Relaxed structures from a DFT study of an ordered monolayer of the sulfonic acid C12H26O3S (R-SO3H → RSO3* + ½ H2, R = dodecyl) on bare Ni(111)

They can include metastable forms, forms that only their symmetry keeps from distorting, and reference structures, such as a clean host or a free molecule. Many lattices were held, and may come from another functional. Learned potentials proposed many of the starting structures, and made any amorphous part.

A slab (12 C, 25 H, 16 Ni, 3 O and 1 S atoms, net moment 10.7 μB), relaxed in rev-vdW-DF2 with the first 8 atoms held:
57
Lattice="-2.4503 4.244 0 -4.9006 0 0 0 0 42" pbc="T T F"
Ni -4.901 1.415 1
Ni -2.45 1.415 1
Ni -6.126 3.537 1
Ni -3.675 3.537 1
Ni -3.675 0.707 3.001
Ni -1.225 0.707 3.001
Ni -4.901 2.829 3.001
Ni -2.45 2.829 3.001
Ni -3.675 2.124 5.019
Ni -1.241 2.112 5.02
Ni -4.893 4.234 5.035
Ni -2.45 4.243 5.002
Ni -4.913 1.435 6.966
Ni -6.121 3.527 6.98
Ni -2.461 1.394 7.062
Ni -3.65 3.558 7.062
O -2.899 1.161 8.985
O -3.158 3.606 9.012
S -3.559 2.323 9.669
O -4.998 2.159 9.815
H -1.748 2.459 11.124
C -2.829 2.345 11.293
H -2.886 0.196 11.391
H -3.23 3.243 11.793
C -3.172 1.053 12.027
H -4.268 0.99 12.159
H -1.384 1.006 13.25
C -2.481 0.948 13.384
H -5.019 3.034 13.464
H -2.755 1.814 14.017
C -5.293 3.896 14.104
H -6.394 3.842 14.218
H -3.535 3.797 15.363
H -4.727 1.584 15.541
C -4.636 3.744 15.472
H -2.466 0.36 16.111
C -5.014 2.445 16.177
H -6.116 2.39 16.273
H -3.273 2.348 17.458
H -4.471 0.136 17.643
C -4.375 2.296 17.555
H -4.661 3.161 18.185
C -4.757 1.003 18.27
H -0.959 0.952 18.367
H -3.016 0.918 19.548
C -4.118 0.87 19.65
H -1.766 2.955 19.772
H -4.399 1.745 20.267
C -6.95 3.833 20.385
H -3.151 3.784 20.487
H -5.206 3.756 21.656
C -6.306 3.717 21.767
H -1.529 1.547 21.938
H -4.13 0.358 22.369
C -1.802 2.446 22.513
H -2.891 2.411 22.682
H -6.209 2.381 23.495

A slab (12 C, 25 H, 16 Ni, 3 O and 1 S atoms, net moment 10.8 μB), relaxed in rev-vdW-DF2 with the first 8 atoms held:
57
Lattice="-2.4503 4.244 0 -4.9006 0 0 0 0 42" pbc="T T F"
Ni -4.901 1.415 1
Ni -2.45 1.415 1
Ni -6.126 3.537 1
Ni -3.675 3.537 1
Ni -3.675 0.707 3.001
Ni -1.225 0.707 3.001
Ni -4.901 2.829 3.001
Ni -2.45 2.829 3.001
Ni -2.456 0.001 5.044
Ni -6.123 2.119 4.998
Ni -3.673 2.141 5.025
Ni -2.449 4.241 5.026
Ni -4.867 1.407 6.97
Ni -2.447 1.419 6.995
Ni -6.109 3.508 7.039
Ni -3.688 3.564 7.104
O -6.332 2.861 8.918
O -3.67 3.843 9.111
S -2.296 3.818 9.697
O -4.144 0.89 9.852
H -2.983 2.121 11.127
H -5.371 2.254 11.319
C -2.458 3.072 11.308
H -3.118 3.75 11.875
C -6.007 2.865 11.982
H -5.497 3.838 12.107
H -1.843 1.241 13.21
C -1.271 2.181 13.342
H -4.236 1.221 13.359
C -4.844 1.865 14.024
H -1.887 2.813 14.01
H -4.263 2.799 14.15
H -0.704 0.258 15.257
H -3.089 0.194 15.407
C -5.012 1.185 15.382
H -5.614 1.836 16.046
C -3.69 0.848 16.067
H -3.096 1.775 16.191
H -6.913 3.494 17.305
C -3.868 0.176 17.428
H -4.398 3.422 17.474
H -4.471 0.833 18.085
C -5.001 4.086 18.124
H -1.955 0.768 18.242
H -5.786 2.501 19.37
C -5.193 3.429 19.49
H -3.274 2.431 19.573
H -5.805 4.093 20.131
C -3.886 3.102 20.207
H -3.291 4.029 20.323
H -4.68 1.529 21.456
C -4.093 2.458 21.579
H -2.15 1.476 21.699
H -4.712 3.126 22.205
C -2.785 2.146 22.301
H -2.208 3.067 22.487
H -2.962 1.659 23.273

A slab (12 C, 25 H, 16 Ni, 3 O and 1 S atoms, net moment 10.3 μB), relaxed in rev-vdW-DF2 with the first 8 atoms held:
57
Lattice="-4.9006 0 0 0 -4.244 0 0 0 42" pbc="T T F"
Ni -2.45 -2.829 1
Ni 0 -2.829 1
Ni -3.675 -0.707 1
Ni -1.225 -0.707 1
Ni -3.675 -3.537 3.001
Ni -1.225 -3.537 3.001
Ni -2.45 -1.415 3.001
Ni 0 -1.415 3.001
Ni -2.442 -4.242 5.034
Ni -3.673 -2.133 5.009
Ni -0.012 -0.011 5.011
Ni -1.242 -2.115 5.053
Ni -4.9 -2.836 6.971
Ni -3.68 -0.718 6.962
Ni -2.467 -2.836 7.102
Ni -1.206 -0.717 7.135
O -2.749 -3.043 9.023
O -1.084 -0.603 9.105
S -1.848 -3.853 9.938
H -3.404 -1.305 10.425
O -0.971 -3.051 10.766
H -3.872 -3.95 11.04
C -3.044 -0.433 10.994
H -1.738 -1.532 12.335
C -2.543 -0.785 12.393
H -4.183 -2.17 12.705
H -2.124 -4.125 12.87
C -3.712 -1.317 13.231
H -4.496 -0.537 13.292
H -2.575 -2.565 14.594
C -3.324 -1.751 14.646
H -0.15 -3.023 14.905
H -2.825 -0.912 15.171
C -4.532 -2.215 15.46
H -0.361 -1.384 15.527
H -3.5 -3.561 16.811
C -4.206 -2.711 16.87
H -1.087 -3.917 17.075
H -3.676 -1.915 17.429
C -0.55 -3.136 17.65
H -1.247 -2.278 17.715
H -4.476 -0.281 18.997
C -0.263 -3.66 19.057
H -2.068 -0.592 19.235
H -4.622 -2.884 19.635
C -1.524 -4.065 19.818
H -2.209 -3.197 19.879
H -0.576 -1.226 21.165
C -1.255 -0.353 21.225
H -3.064 -1.52 21.392
H -0.708 -3.831 21.809
H -3.201 -4.127 22.039
C -2.522 -0.753 21.979
H -1.573 -2.158 23.352
C -2.245 -1.285 23.384
H -3.172 -1.594 23.894
H -1.76 -0.517 24.009

A slab (12 C, 25 H, 20 Ni, 3 O and 1 S atoms, net moment 12.9 μB), relaxed in rev-vdW-DF2 with the first 10 atoms held:
61
Lattice="-6.1257 2.122 0 0 -4.244 0 0 0 42" pbc="T T F"
Ni -2.45 -2.829 1
Ni 0 -2.829 1
Ni -3.675 -0.707 1
Ni -1.225 -0.707 1
Ni -4.901 1.415 1
Ni -1.225 -3.537 3.001
Ni -4.901 -1.415 3.001
Ni -2.45 -1.415 3.001
Ni 0 -1.415 3.001
Ni -3.675 0.707 3.001
Ni -3.687 -2.128 5.016
Ni -1.218 -2.128 5.014
Ni -4.915 0.005 5.037
Ni -2.45 -0.005 4.992
Ni -6.113 -2.114 5.056
Ni -2.455 -2.834 6.981
Ni -3.661 -0.712 6.971
Ni -1.255 -0.71 6.981
Ni -0.026 -2.834 7.109
Ni -4.886 1.414 7.104
O -4.663 1.23 9.045
O -0.236 -2.671 9.058
S -5.594 0.417 9.92
H -3.893 -1.145 10.29
O -0.337 -0.91 10.761
C -4.491 -0.517 10.97
H -2.965 0.991 11.192
H -5.155 -1.174 11.555
C -3.613 0.377 11.842
H -2.195 -1.212 12.177
H -4.241 1.066 12.434
H -1.142 -3.253 12.809
C -2.733 -0.461 12.776
H -3.368 -1.015 13.493
C -1.709 0.38 13.537
H -0.198 -1.15 13.675
H -2.227 -3.145 14.2
H -5.298 -1.082 14.429
C -0.729 -0.458 14.356
C -5.837 -1.746 15.132
H -1.287 -1.101 15.064
H -4.278 1.003 15.216
H -0.243 -3.19 15.827
C -4.828 1.661 15.916
H -3.297 -1.06 16.042
H -5.369 0.979 16.6
C -3.83 -1.752 16.721
H -2.248 -3.224 16.773
H -4.379 -1.106 17.432
C -2.812 -2.594 17.488
H -1.306 -1.051 17.663
H -3.345 0.943 18.151
H -0.266 -3.251 18.332
C -1.831 -1.769 18.321
H -2.396 -1.154 19.048
C -0.803 -2.621 19.064
H -5.369 1.021 19.237
H -1.331 -3.326 19.732
C -5.918 0.31 19.876
H -5.177 -0.347 20.361
H -0.29 -1.227 20.667

A slab (12 C, 25 H, 20 Ni, 3 O and 1 S atoms, net moment 13 μB), relaxed in rev-vdW-DF2 with the first 10 atoms held:
61
Lattice="-6.1257 2.122 0 0 -4.244 0 0 0 42" pbc="T T F"
Ni -2.45 -2.829 1
Ni 0 -2.829 1
Ni -3.675 -0.707 1
Ni -1.225 -0.707 1
Ni -4.901 1.415 1
Ni -1.225 -3.537 3.001
Ni -4.901 -1.415 3.001
Ni -2.45 -1.415 3.001
Ni 0 -1.415 3.001
Ni -3.675 0.707 3.001
Ni -6.117 -2.113 5.033
Ni -3.686 -2.116 5.025
Ni -1.215 -2.131 5.008
Ni -2.46 -0.009 5.003
Ni -4.903 0 5.055
Ni -2.438 -2.835 6.956
Ni -1.229 -0.711 6.963
Ni -4.904 1.432 7.048
Ni -0.046 -2.835 7.105
Ni -3.63 -0.717 7.07
O -4.871 1.404 9.047
O -3.608 -0.667 9.106
O -0.007 -2.772 9.308
S -4.845 0.025 9.565
H -3.103 -2.542 11.045
H -2.465 0.081 11.288
C -4.619 0.187 11.33
C -3.243 0.781 11.64
H -5.45 0.823 11.68
H -4.75 -0.822 11.756
H -1.508 -1.686 12.836
H -0.9 -3.328 13.077
C -3.054 -3.169 13.127
C -1.665 -2.608 13.431
H -3.824 -2.45 13.473
H -3.215 0.153 13.72
H -5.999 1.284 14.62
C -1.435 -2.308 14.911
H -5.406 -0.366 14.853
C -0.039 -1.763 15.208
H -2.195 -1.583 15.263
H -1.602 -3.229 15.503
H -4.359 -2.132 16.405
H -3.776 0.46 16.642
C -5.931 0.651 16.688
H -0.563 -0.744 17.043
C -4.534 1.189 16.992
H -6.103 -0.272 17.275
H -2.727 -1.312 18.21
H -2.157 -2.967 18.457
C -4.311 1.481 18.475
C -2.916 -2.233 18.796
H -5.067 -2.031 18.82
H -4.496 0.559 19.06
H -1.103 -0.483 20.028
H -0.536 -2.143 20.311
C -2.707 -1.938 20.282
C -1.309 -1.408 20.592
H -3.467 -1.206 20.614
H -2.896 -2.858 20.865
H -1.184 -1.183 21.663

A slab (12 C, 25 H, 20 Ni, 3 O and 1 S atoms, net moment 12.9 μB), relaxed in rev-vdW-DF2 with the first 10 atoms held:
61
Lattice="-6.1257 2.122 0 0 -4.244 0 0 0 42" pbc="T T F"
Ni -2.45 -2.829 1
Ni 0 -2.829 1
Ni -3.675 -0.707 1
Ni -1.225 -0.707 1
Ni -4.901 1.415 1
Ni -1.225 -3.537 3.001
Ni -4.901 -1.415 3.001
Ni -2.45 -1.415 3.001
Ni 0 -1.415 3.001
Ni -3.675 0.707 3.001
Ni -3.672 -2.115 5.025
Ni -1.237 -2.116 5.021
Ni -4.892 -0.008 5.011
Ni -0.014 -0.008 5.009
Ni -2.455 -0.001 5.057
Ni -2.462 -2.831 7.031
Ni -6.119 -0.702 6.961
Ni -4.911 1.42 6.967
Ni -3.726 -0.697 7.101
Ni -1.188 -0.696 7.078
O -2.434 -2.825 8.999
O -1.162 -0.762 9.12
O -3.68 -0.773 9.377
S -2.395 -1.466 9.575
H -0.626 -3.244 10.945
H -6.1 0.489 11.224
C -2.129 -1.733 11.319
H -2.952 -2.395 11.638
C -0.749 -2.341 11.569
H -2.255 -0.755 11.814
H -5.103 -2.011 12.706
C -0.537 -2.676 13.045
H -4.512 -0.37 12.992
C -5.268 -1.108 13.326
H -1.298 -3.41 13.38
H -0.702 -1.772 13.663
H -3.447 -2.875 14.492
C -5.041 -1.443 14.799
H -2.89 -1.22 14.774
H -5.79 -2.191 15.126
C -3.64 -1.969 15.1
H -5.232 -0.541 15.413
H -1.807 0.54 16.287
C -3.423 -2.292 16.577
H -1.273 -2.043 16.576
C -2.018 -2.801 16.893
H -4.167 1.196 16.898
H -3.631 -1.389 17.183
H -0.187 -0.281 18.103
C -1.815 -3.124 18.373
H -5.793 -0.739 18.397
C -0.411 -3.623 18.706
H -2.557 0.359 18.684
H -2.037 -2.223 18.976
H -4.695 1.018 19.934
C -0.22 -3.945 20.188
H -4.182 -1.556 20.262
C -4.938 -2.319 20.513
H -0.964 -0.463 20.491
H -0.447 -3.044 20.788
H -4.826 -2.563 21.581

A slab (12 C, 25 H, 24 Ni, 3 O and 1 S atoms, net moment 15.6 μB), relaxed in rev-vdW-DF2 with the first 12 atoms held:
65
Lattice="-1.2251 6.366 0 -4.9006 0 0 0 0 42" pbc="T T F"
Ni -4.901 1.415 1
Ni -2.45 1.415 1
Ni -3.675 3.537 1
Ni -1.225 3.537 1
Ni -4.901 5.659 1
Ni -2.45 5.659 1
Ni -3.675 0.707 3.001
Ni -1.225 0.707 3.001
Ni -4.901 2.829 3.001
Ni -2.45 2.829 3.001
Ni -3.675 4.951 3.001
Ni -1.225 4.951 3.001
Ni -4.899 0.005 5.027
Ni -3.684 2.122 5.047
Ni -1.217 2.111 5.017
Ni -4.891 4.233 5.025
Ni -2.457 4.228 5.025
Ni -3.676 6.361 4.994
Ni -2.448 1.391 6.971
Ni -1.227 3.538 6.978
Ni -4.898 5.652 6.992
Ni -2.451 5.651 6.986
Ni -4.909 1.392 7.126
Ni -3.663 3.543 7.134
O -5.046 1.488 9.073
O -3.672 3.553 9.09
H -2.342 1.227 9.788
S -4.295 2.474 9.944
C -2.937 1.582 10.649
O -5.127 3.021 10.991
H -5.141 6.047 11.048
H -2.338 2.353 11.159
H -2.675 5.764 11.243
C -3.312 0.435 11.581
C -3.244 6.166 12.104
H -3.92 0.816 12.421
H -1.386 0.591 12.551
H -1.541 4.161 12.686
H -4.095 4.266 12.677
C -3.458 5.048 13.122
C -2.135 4.435 13.577
H -2.897 2.441 13.932
H -5.293 2.302 13.984
H -4.013 5.439 13.997
H -1.538 5.198 14.113
C -2.295 3.203 14.466
C -0.962 2.592 14.889
H -4.102 0.486 15.346
H -1.716 0.608 15.307
H -5.25 3.365 15.391
H -2.882 3.465 15.368
C -1.11 1.383 15.811
C -4.678 0.779 16.246
H -4.07 1.555 16.748
H -1.688 1.677 16.709
H -4.154 5.035 16.656
H -1.767 5.165 16.676
C -1.144 5.936 17.17
C -4.706 5.321 17.571
H -5.464 3.323 18.012
H -4.086 6.089 18.067
H -1.698 6.234 18.082
C -4.847 4.105 18.486
H -3.867 3.661 18.725
H -5.333 4.379 19.437

A slab (12 C, 25 H, 24 Ni, 3 O and 1 S atoms, net moment 15.7 μB), relaxed in rev-vdW-DF2 with the first 12 atoms held:
65
Lattice="-1.2251 6.366 0 -4.9006 0 0 0 0 42" pbc="T T F"
Ni -4.901 1.415 1
Ni -2.45 1.415 1
Ni -3.675 3.537 1
Ni -1.225 3.537 1
Ni -4.901 5.659 1
Ni -2.45 5.659 1
Ni -3.675 0.707 3.001
Ni -1.225 0.707 3.001
Ni -4.901 2.829 3.001
Ni -2.45 2.829 3.001
Ni -3.675 4.951 3.001
Ni -1.225 4.951 3.001
Ni -3.663 2.109 5.017
Ni -1.229 2.109 5.009
Ni -2.451 4.248 5.001
Ni -4.899 4.255 5.014
Ni -1.228 6.348 5.036
Ni -3.68 6.363 5.06
Ni -4.892 1.424 6.968
Ni -3.684 3.522 6.971
Ni -1.21 3.522 6.965
Ni -2.439 1.45 7.109
Ni -4.926 5.643 7.111
Ni -2.444 5.618 7.055
O -2.529 5.457 9.057
O -2.22 1.398 9.186
O -4.935 5.798 9.304
S -3.594 6.339 9.598
H -2.778 4.253 11.343
C -3.321 6.344 11.364
H -1.119 0.482 11.46
H -5.292 4.252 11.481
H -2.871 0.635 11.793
C -3.308 4.957 12.009
C -4.682 4.404 12.389
H -4.111 2.328 12.524
H -2.698 5.035 12.927
H -1.689 2.401 12.954
H -5.213 5.155 13.01
C -4.555 3.102 13.182
C -0.961 2.571 13.767
H -0.282 0.523 13.935
H -3.833 3.248 14.008
H -2.767 0.496 14.321
H -1.41 3.344 14.421
C -0.769 1.287 14.574
C -2.061 0.709 15.146
H -4.959 1.48 15.4
H -2.555 5.05 15.36
H -5.048 4.983 15.657
H -2.557 1.475 15.775
C -3.078 5.808 15.976
C -4.379 5.214 16.508
H -3.647 3.194 16.769
H -2.401 6.03 16.821
H -1.248 3.133 16.987
H -4.908 5.98 17.108
C -4.191 3.958 17.358
C -5.507 3.365 17.856
H -4.792 1.325 18.144
H -3.542 4.191 18.224
H -1.151 4.131 18.438
C -0.423 2.11 18.708
H -1.391 1.693 19.032
H -4.73 2.325 19.612

A slab (12 C, 25 H, 24 Ni, 3 O and 1 S atoms, net moment 15.1 μB), relaxed in rev-vdW-DF2 with the first 12 atoms held:
65
Lattice="-7.3508 0 0 0 -4.244 0 0 0 42" pbc="T T F"
Ni -4.901 -2.829 1
Ni -2.45 -2.829 1
Ni 0 -2.829 1
Ni -6.126 -0.707 1
Ni -3.675 -0.707 1
Ni -1.225 -0.707 1
Ni -6.126 -3.537 3.001
Ni -3.675 -3.537 3.001
Ni -1.225 -3.537 3.001
Ni -4.901 -1.415 3.001
Ni -2.45 -1.415 3.001
Ni 0 -1.415 3.001
Ni -4.906 -4.238 5.004
Ni -2.439 -4.243 5.021
Ni -6.14 -2.121 5.028
Ni -3.675 -2.116 5
Ni -1.213 -2.112 5.043
Ni -0.016 -4.229 5.065
Ni -4.88 -2.822 7.004
Ni -2.476 -2.819 6.977
Ni -6.095 -0.694 6.994
Ni -3.692 -0.697 6.999
Ni -7.324 -2.817 7.135
Ni -1.247 -0.694 7.102
O -1.458 -0.843 9.031
O -7.129 -2.637 9.091
S -0.595 -1.699 9.938
H -2.329 -3.247 10.096
C -1.795 -2.653 10.854
O -7.142 -0.937 10.865
H -3.206 -1.022 11.002
H -1.202 -3.34 11.479
H -4.404 -3.159 11.494
C -2.748 -1.778 11.663
C -3.862 -2.619 12.295
H -2.187 -1.238 12.446
H -5.278 -1.003 12.428
H -6.493 -3.171 12.83
H -3.419 -3.393 12.95
C -4.864 -1.782 13.088
C -6.014 -2.611 13.657
H -0.127 -1.028 13.672
H -4.341 -1.259 13.912
H -1.337 -3.193 14.168
H -5.614 -3.376 14.35
C -7.068 -1.773 14.378
C -0.855 -2.602 14.972
H -2.352 -1.04 14.987
H -6.584 -1.191 15.187
H -3.518 -3.213 15.523
H -0.436 -3.345 15.677
C -1.916 -1.771 15.693
C -3.032 -2.61 16.314
H -4.524 -1.044 16.35
H -1.43 -1.169 16.485
H -5.688 -3.225 16.821
H -2.587 -3.339 17.018
C -4.094 -1.789 17.045
C -5.22 -2.64 17.634
H -6.761 -1.093 17.692
H -3.613 -1.206 17.854
H -4.787 -3.382 18.328
C -6.296 -1.835 18.362
H -7.097 -2.49 18.743
H -5.875 -1.286 19.22
